Simulation summary

compound, space group, system, functional, Δz above the unrelaxed top layer of the terrace [Å], minimum In-Cu distance [Å]
Cu, Fm-3m, "indium impurity atom on the (111) facet, hcp-site indium adatoms on the 11.7 Å wide terraces of non-reconstructed vicinal (332), spaced 7.6 Å apart parallel to the close-packed B step with triangular microfacets", DFT (PBEsol), 2.17, 2.66